Simulation summary

| Formula | Symmetry | Functional | Result |
|---|---|---|---|
| Zr2TiPt4Sb4 | I-42m | r2SCAN | electron effective mass mn* (density of states) 0.40 m_0; 300 K effective density of conduction-band states NC 6.3e+18 per cm³; E_CB2 − E_CB1 0.16 eV; hole eff. mass 0.49 m_0; mh* (DOS) 1.5 m_0; VB effective density of states at room temperature 4.8e+19 per cm³ |
| K6EuBr8 | Fm-3m | r2SCAN+rVV10 | ΔE_hull 18 meV atom⁻¹; cohesive energy per atom 3.36 eV per atom; ρ 3.06 g/cm3 |